Calculated properties

* yttrium scandium aluminum nitride YScAl2N4 (space group No. 10), neutral Sc_{Al} (site 2 of 2), 32-atom supercell, referenced to the pure elements: vdW-DF2 (remark: doubtful: it includes the strain energy of another functional's geometry) defect formation energy -0.6 eV
* barium titanium lead oxide Ba3Ti2PbO9 (space group No. 164), neutral Pb_{i}, 30-atom supercell, referenced to the pure elements: PBEsol defect formation energy 5.9 eV
* Ba2CaAu (space group P4/mmm), neutral Ca vacancy, 32-atom cell, from the pure elements: r2SCAN defect formation energy 0.9 eV
* ordered InP0.25As0.5Sb0.25 (space group No. 111), neutral As_{P}, 32-atom supercell, referenced to the pure elements: PBEsol defect formation energy -0.1 eV
* magnesium cadmium zinc telluride MgCdZn4Te6 (space group No. 1), neutral H_{i}, 36-atom supercell, referenced to the pure elements: GAM (remark: doubtful: it includes the strain energy of another functional's geometry) defect formation energy 2.3 eV
* strontium iridium gallium oxide Sr2IrGaO6 (space group No. 12), neutral O_{i}, 30-atom supercell, referenced to the pure elements: PBEsol (remark: doubtful) defect formation energy 1.6 eV
* GeS2Sc4 (space group No. 11), neutral V_{Sc} (next to 2 Ge, 3 S and 1 Sc), 28-atom supercell, referenced to the pure elements: r2SCAN defect formation energy 2.1 eV
* Sn3Ge5Si4 (space group Cm), neutral Si vacancy (next to 3 Ge and 1 Si), 36-atom cell, from the pure elements: HSE06 (remark: doubtful: it includes the strain energy of another functional's geometry) defect formation energy 1.8 eV
* AgZnIn (space group P3m1), neutral In-on-Zn antisite, 27-atom cell, from the pure elements: GAM (remark: doubtful: it includes the strain energy of another functional's geometry) defect formation energy 0.3 eV
* Te2Se (space group R3m), neutral Se vacancy, 48-atom cell, Te-rich: r2SCAN+D3(BJ) defect formation energy 1.0 eV
* PdIn2 intermetallic (space group No. 140), neutral N_{i}, supercell of 24 atoms, under indium-rich conditions: r2SCAN defect formation energy 1.2 eV
* Sc2Cu3Al intermetallic (space group No. 194), neutral Al_{Sc}, 36-atom supercell, referenced to the pure elements: PBEsol defect formation energy 0.2 eV
* S9SeTa2W3 (space group No. 160), neutral V_{W} (site 3 of 3), 45-atom supercell, referenced to the pure elements: HSE06 (remark: doubtful: it includes the strain energy of another functional's geometry) defect formation energy 6.1 eV
* ScPdAuZn intermetallic (space group No. 216), neutral Sc_{Pd}, 32-atom supercell, referenced to the pure elements: LDA (remark: doubtful: it includes the strain energy of another functional's geometry) defect formation energy 1.0 eV
* VZn3Ga3 (space group R-3m), neutral Zn-on-V antisite, 28-atom cell, from the pure elements: HSE06 (remark: doubtful: it includes the strain energy of another functional's geometry) defect formation energy 2.8 eV
* CHf4N5Ti2 (space group No. 1), neutral C_{N} (site 3 of 5), 24-atom supercell, referenced to the pure elements: MACE-MPA-0 (machine-learned potential) defect formation energy 1.4 eV
* AsBa2GePd6 (space group No. 166), neutral B_{i}, 30-atom supercell, referenced to the pure elements: PBEsol defect formation energy 1.4 eV
* indium mercury selenide In4HgSe3 (space group No. 31), neutral V_{In} (site 1 of 3), 32-atom supercell, referenced to the pure elements: PBEsol defect formation energy 0.4 eV
* ordered Sc0.25In0.5Al0.25N (space group No. 10), neutral Sc_{In} (site 1 of 2), 32-atom supercell, referenced to the pure elements: r2SCAN defect formation energy -4.6 eV
* calcium platinum zinc silicide Ca2Pt4ZnSi3 (space group No. 115), neutral Ca_{Zn}, 40-atom supercell, referenced to the pure elements: WC (remark: doubtful: it includes the strain energy of another functional's geometry) defect formation energy 0.4 eV
* Al2CdS3Se (space group No. 1), neutral Al_{i}, 35-atom supercell, referenced to the pure elements: PBEsol defect formation energy 2.8 eV
* cadmium gallium hafnium oxide Cd3Ga2HfO8 (space group No. 8), neutral Hf_{Cd} (site 3 of 3), 28-atom supercell, referenced to the pure elements: vdW-DF-cx (remark: doubtful: it includes the strain energy of another functional's geometry) defect formation energy -4.5 eV
* potassium tungsten sulfide K3WS4 (space group No. 217), neutral V_{W}, 32-atom supercell, referenced to the pure elements: SevenNet-0 (machine-learned potential) defect formation energy 6.7 eV
* yttrium scandium indium nitride YScInN3 (space group No. 10), neutral In_{Y}, 24-atom supercell, referenced to the pure elements: HSE06 (remark: doubtful: it includes the strain energy of another functional's geometry) defect formation energy 4.2 eV